DFT results

With r²SCAN+rVV10, we obtain for WV2S6 (space group C2/m) a density of electronic states g(E) within roughly 0.2 eV on either side of the Fermi level of 0.378 states/eV per atom.
With PBEsol, we obtain for Ba2GaTaO6 (space group Fm-3m) a Hill-averaged Poisson ratio of 0.273, a polycrystalline longitudinal elastic wave velocity vl of 6.036 km s⁻¹, a transverse wave speed cT in a polycrystalline solid of 3.373 km s⁻¹ and a Debye temperature derived from elastic moduli of 475.9 K.